First-principles data

Bi₆TiO₁₆P₂ (space group C2, No. 5) | r²SCAN | bulk modulus B: 60 GPa
Mg₂₃Ce₆Sb (space group Fm-3m, No. 225) | r²SCAN | unscreened Drude plasma energy: 1.89 eV | lowest volume plasmon energy Ep: 11.21 eV | LSPR quality factor −ε′/ε″ (λ = 633 nm): 0.33 | αs (opaque sample): 35 % | daylight transmittance of a 10 nm film: 26 % | average interband dielectric loss factor ε″ over the 800–2500 nm band: 52